PET-MAD-S 1.6 (machine-learned potential) gives a freestanding sheet of Hf1 Se6 Sn2 (+0.75% biaxial strain in its plane) an energy relative to the unstrained cell of 1.141 meV/atom and a mean in-plane stress, positive in tension of 0.571 N/m.
GGA-PBE predicts that hexagonal Cl6 Cs1 Mg2 Rb1 (space group P-6m2, No. 187) (-1% biaxial strain in the (0001) plane) has an energy relative to the unstrained cell of 0.843 meV/atom and a mean in-plane stress, positive in tension of -0.342 GPa.
rev-vdW-DF2 predicts that trigonal Ge2 Sb1 Te5 Y1 (space group P3m1, No. 156) (-1.5% biaxial strain in the (0001) plane) has an energy relative to the unstrained cell of 3.452 meV/atom and a mean in-plane stress, positive in tension of -1.222 GPa.
CHGNet 0.3.0 (machine-learned potential) gives orthorhombic Ge1 N3 O2 Y3 (space group Fmm2, No. 42) (+1.5% biaxial strain in the (001) plane) an energy relative to the unstrained cell of 3.460 meV/atom and a mean in-plane stress, positive in tension of 2.760 GPa.
MACE-MPA-0 (machine-learned potential) predicts that monoclinic Al1 Ga1 N1 P1 (space group Cm, No. 8) (-1.6% biaxial strain in the (001) plane) has an energy relative to the unstrained cell of 3.853 meV/atom and a mean in-plane stress, positive in tension of -2.530 GPa.
SevenNet-0 (machine-learned potential) gives trigonal In4 N8 Sc3 Y1 (space group P3m1, No. 156) (-3% biaxial strain in the (11-20) plane, other dimensions held) an energy relative to the unstrained cell of 24.70 meV/atom and a mean in-plane stress, positive in tension of -8.874 GPa.
PET-OMat-S (machine-learned potential) predicts that monoclinic Co3 Ni2 Si10 (space group C2/m, No. 12) (-1.5% biaxial strain in the (001) plane) has an energy relative to the unstrained cell of 3.775 meV/atom and a mean in-plane stress, positive in tension of -3.271 GPa.
GGA-PBEsol predicts that a freestanding sheet of As1 Bi2 Sb1 Se3 Te3 (+1% biaxial strain in its plane) has an energy relative to the unstrained cell of 1.483 meV/atom and a mean in-plane stress, positive in tension of 0.793 N/m.